DFT results

With rev-vdW-DF2//r²SCAN+rVV10, we obtain for a neutral Si atom on C's site in H/diamond(111) (surface cell area 0.88 nm²) (remark: r2SCAN+rVV10 missed its lab check) a layer-8-to-surface segregation energy, negative if favored of -1.65 eV, a segregation energy from the eighth atomic layer to the second atomic layer (negative if favourable) of -1.26 eV, an E_seg, L8 → L3 (negative if favorable) of -0.46 eV and an E_seg, L8 → L4 (negative if favorable) of -0.09 eV.